Sn2GeSi5 (space group R3m) by PBEsol → volume 24 Å³/atom
anti-CdI2-type Ta2C by WC → DOS near EF (about ±0.2 eV) 0.231 states/eV per atom, mean Fermi speed 4.610 10⁵ m/s
KScSTe (space group R3m), under uniaxial strain of -0.75% in the [11-20] direction by MACE-MPA-0+D3(BJ) (machine-learned potential) → volume 26 Å³/atom
HfZrMo2Si2 (space group Pmc21) by LDA → DOS near EF (about ±0.4 eV) 0.480 states/eV per atom
CHfSiO6 (space group P1), +2% biaxial strain in the (100) plane by PET-OMat-S+D3(BJ) (machine-learned potential) → total energy per atom referenced to zero strain 7.080 meV per atom, mean biaxial stress (tension positive) 4.552 GPa
wurtzite ZnO (space group P63mc), +1% uniaxial strain along [11-20], other dimensions held by PBEsol → mean nearest-neighbor separation 1.980 angstrom, min. O–1NN distance 1.980 angstrom, maximum first-shell O–neighbour separation r_max 1.987 angstrom
WSe3 (space group P4/nmm) by PBE (remark: doubtful: it relaxed to a cell whose proportions differ from the given one's by over 8%) → volume 38 Å³/atom
InGa3P4 (space group R3m) by PBE → volume 22 Å³/atom
HfTi2MoN4 (space group P3m1) by PBEsol → volume 10 Å³/atom
HfVTi2O8 (space group P422) by PBEsol → largest single-site spin moment (m_max) 1.032 Bohr magnetons
Ca2TiSnO6 (space group P4/mmm), at a pressure of 9 GPa by r²SCAN → volumetric change -4.378 %
Ga2Al2N3P (space group Cm), under uniaxial strain of +2.4% in the [010] direction by revPBE (remark: doubtful: so small a gap may close between the k-points) → calculated E_gap 0.1 eV
Hf2GeSiO8 (space group I-4), under biaxial strain of -1.2% in the (110) plane by PBEsol (remark: doubtful) → hole effective mass mh* harmonically averaged over directions 1.429 m_e
Cs2AuAsI6 (space group P4/mmm) by LDA → DOS near EF (about ±0.2 eV) 0.286 states/eV per atom
WMoTe4 (space group P-6m2), at a pressure of 2 GPa by HSE06@PBE → calculated minimum direct band gap 1.497 eV
V2SbTe (space group P-6m2), using the Cr2SbTe cell parameters by r²SCAN → DOS near EF (about ±0.2 eV) 0.607 states/eV per atom, mean Fermi speed 3.115 10⁵ m/s, DOS spin polarization near EF 55.15 %, largest single-site spin moment (m_max) 2.095 Bohr magnetons